Computed values

a Ga dangling bond (backed by two As and one O) with added OH near the interface of Al2O3 on cation-terminated In0.5Ga0.5As(001) (0.4 Å into the In0.5Ga0.5As from interface 1, the upper cation-terminated (001) face of In0.5Ga0.5As against Al2O3) was studied in HISS (remark: one site in one model; shallow levels aren't counted; a lower structure may be missing), where its q (E_VBM ≤ E_F ≤ E_CBM, In0.5Ga0.5As) equals 0.00 e.